Computed values

LaAgF4(101) surface [P4/mmm], 9.9 Å thick film; HSE06; surface energy: 0.33 J/m²
Pt2NiCu2Al7 [Cm], Au substituting for Cu (next to 8 Al), 12.5% Au; PBEsol; density of states within about 0.4 eV of the Fermi level: 0.410 states/eV per atom